formula & system & functional & remark & base-10 logarithm of the per-site net rate in s⁻¹ at 150 °C, assuming no competing reactions & base-10 logarithm of the per-site net rate in s⁻¹ at 250 °C, assuming no competing reactions & base-10 logarithm of the per-site net rate in s⁻¹ at 350 °C, assuming no competing reactions \\
\hline
a-SiO$_2$ slab with 4.1 surface OH per nm² & reaction O-H* + Mo(NtBu)2(NMe2)2 → O-Mo(NtBu)2(NMe2)* + HNMe2 (Mo(NtBu)2(NMe2)2 = bis(tert-butylimido)bis(dimethylamido)molybdenum) at a full inhibitor layer of butylphosphonic acid (bound by BuPO3H2 + OH* → PC4H10O3* + H2O; 3.4 per nm²), at a gas pressure of 10 Pa, in a 1.45 nm² simulation cell & transition-state theory on HSE06-D3(BJ)//r2SCAN+rVV10 & not checked against measurements; from a constrained structure, not a true saddle; one patch of a glass that a learned potential made; the final products' energy is unknown; the slab has a lower form; with estimated vibrations & -60.6 & -50.6 & -43.8 \\